{"formula": "copper oxychloride", "sg": "Pnma, No. 62", "xc": "r2SCAN+U", "Curie-Weiss temperature θ_CW [K]": -69}
{"formula": "LaY₄Cu₅", "sg": "P4/mmm, No. 123", "xc": "r²SCAN", "modulus of rigidity [GPa]": 33.0, "modulus of elasticity in tension [GPa]": 85.7, "Poisson's ratio ν": 0.30, "calculated density [g/cm3]": 6.30, "K [GPa]": 70.8, "universal elastic anisotropy index": 0.03}
{"formula": "low carnegieite (NaAlSiO₄)", "xc": "r²SCAN", "Al 3p orbital occupancy per atom": 0.7, "barycentre of the filled part of the Al 3p band referenced to the valence band edge E_v [eV]": -3.32, "Si 3p orbital occupancy per atom": 0.9, "barycentre of the filled part of the Si 3p band referenced to the valence band edge E_v [eV]": -3.79, "O 2p orbital occupancy per atom": 5.2, "barycentre of the filled part of the O 2p band referenced to the valence band edge E_v [eV]": -2.17}
{"formula": "ZnC", "sg": "P-3m1, No. 164", "xc": "r2SCAN+rVV10", "free-carrier plasma energy without interband screening [eV]": 6.00, "lowest unscreened intraband plasma energy over electric-field directions [eV]": 1.49, "lowest plasmon energy ħω_pl [eV]": 8.69, "interband absorption onset energy [eV]": 0.33, "−ε′/ε″ (633 nm)": 0.09, "solar absorptance α_s (opaque) [%]": 48}
{"formula": "ZrTi₃Zn", "sg": "Cmcm, No. 63", "xc": "r²SCAN", "E_form [eV per atom]": -0.08}
{"formula": "Au₅Zn₂In", "sg": "Cmmm, No. 65", "xc": "r²SCAN", "ρλ along the worst axis [×10⁻¹⁶ Ω m²]": 13.8}
{"formula": "Y3Ag2Si3", "sg": "Cmcm", "xc": "r²SCAN", "average Bader charge of Y [e]": 1.56, "average Bader charge of Ag [e]": -0.63, "average Bader charge of Si [e]": -1.14}
{"formula": "MgFe₃Cr₈O₁₆", "sg": "P-4m2, No. 115", "xc": "r2SCAN+U", "B_0 [GPa]": 191}
{"formula": "HfPd₅Ag₂", "sg": "I4/mmm, No. 139", "xc": "r²SCAN", "cell volume per atom [Å³ per atom]": 15.9}
{"formula": "Ba₂CaPt₂", "sg": "Immm, No. 71", "xc": "r²SCAN", "density of states at the Fermi level with spin-orbit coupling [per eV per atom]": 0.48}
{"formula": "AgAl₂Te₃Br", "sg": "Cm, No. 8", "xc": "r2SCAN + spin-orbit coupling", "SOC-induced valence-band spin splitting [meV]": 26, "α (VB spin splitting) [eV Å]": 0.62, "energy separation of the spin-split conduction bands [meV]": 10, "conduction band spin splitting parameter α_c [eV Å]": 0.32}
{"formula": "Cs₂CdFe(CN)₆", "sg": "Fm-3m, No. 225", "xc": "r2SCAN + spin-orbit coupling", "SOC-induced valence-band spin splitting [meV]": 0.00, "α (VB spin splitting) [eV Å]": 0.00, "energy separation of the spin-split conduction bands [meV]": 0.00, "conduction band spin splitting parameter α_c [eV Å]": 0.00}
{"formula": "Yb₂Be₂NiSi₂O₁₀", "sg": "P2₁/c, No. 14", "xc": "r2SCAN+U", "closest Be–O contact distance [angstrom]": 1.57, "closest Si–O contact distance [angstrom]": 1.61, "closest Ni–O contact distance [angstrom]": 2.04, "closest Yb–O contact distance [angstrom]": 2.27}
{"formula": "Hf3CuGa3", "sg": "C2/m", "xc": "r²SCAN", "average Bader charge of Hf [e]": 1.41, "average Bader charge of Cu [e]": -0.79, "average Bader charge of Ga [e]": -1.14}
{"formula": "potassium hexachloromanganate(IV)", "sg": "Fm-3m, No. 225", "xc": "r2SCAN+U", "density of states effective mass for electrons [m₀]": 1.3, "effective conduction band density of states (300 K) [cm^-3]": 3.8e+19, "energy offset of the next same-spin conduction band [eV]": 0.30, "hole effective mass m_p* [m₀]": 1.9, "valence-band density-of-states effective mass [m₀]": 7.2, "300 K effective density of valence-band states N_V [cm^-3]": 4.8e+20}
{"formula": "KScTeSe", "sg": "R3m, No. 160", "xc": "r2SCAN+rVV10", "average Bader charge of K [e]": 0.78, "average Bader charge of Sc [e]": 1.77, "average Bader charge of Te [e]": -1.21, "average Bader charge of Se [e]": -1.34}
{"formula": "Hf₇Ni₃", "sg": "P6₃mc, No. 186", "xc": "r²SCAN", "density of states at the Fermi level with spin-orbit coupling [per eV per atom]": 0.96, "cohesion energy calculated with SO coupling [eV per atom]": 5.87}
{"formula": "FrCaAlF6", "sg": "Imma", "xc": "r²SCAN", "m_e* [m₀]": 0.48}
{"formula": "Nb₅Rh", "sg": "Cmmm, No. 65", "xc": "r²SCAN", "orbital-resolved DOS at E_F for Nb 4d (eV⁻¹ per Nb atom)": 0.56, "orbital-resolved DOS at E_F for Rh 4d (eV⁻¹ per Rh atom)": 0.40}
{"formula": "V₄Fe₅Zn", "sg": "P4/mmm, No. 123", "xc": "r²SCAN", "calculated density [g/cm3]": 7.25}
{"formula": "C₃N", "sg": "Cmmm, No. 65", "xc": "r2SCAN+rVV10", "orbital-resolved DOS at E_F for C 2p (eV⁻¹ per C atom)": 0.005, "orbital-resolved DOS at E_F for N 2p (eV⁻¹ per N atom)": 0.00}
{"formula": "Rb₂BeCl₄", "sg": "P2₁/m, No. 11", "xc": "HSE06", "theoretical band gap E_g [eV]": 6.85}
{"formula": "Ni₂ZnGa₄", "sg": "R-3m, No. 166", "xc": "r²SCAN", "400–700 nm absorption cross section per volume of a sphere in water in the small-particle limit [μm²/μm³]": 16, "700–1350 nm absorption cross section per volume of a sphere in water in the small-particle limit [μm²/μm³]": 3.6}
{"formula": "Hf₂Ni₃CuIn₂", "sg": "P3m1, No. 156", "xc": "r²SCAN", "real relative permittivity (n² − k²) at 633 nm": 9.0, "Im(ε) at 633 nm": 12}